Computed values

amorphous HfO2 with 6.7 OH/nm² after Mo(cht)(CO)3 → Mo(cht)(CO)2* + CO, reaction Mo(cht)(CO)2* + H2 → MoH(CO)2(cht·H)*, 10 Pa gas pressure, 1.19 nm² cell by transition-state theory on ωB97M-V//r2SCAN+rVV10 (remark: not checked against measurements; a barrierless path may exist; a lower path may exist; one patch of a glass that a learned potential made; the precursor's own reaction is doubtful; the reference surface relaxed to a lower form; the saddle may be that of another motion; the surface rearranged as it relaxed) -> log10 of the rate constant of the reaction from the adsorbed state in s⁻¹ (250 °C) -3.3